Formula; Space group; Case; Method; Remark; Result
NaLiCl₂; R-3m; (11-20) surface, 5.6-Å-thick slab; HSE06@PBE; -; ionization potential 7.2 eV
HfZrNb₂O₈; Pm; -; revPBE; doubtful: it includes the strain energy of another functional's geometry; formation energy -2.7 eV/atom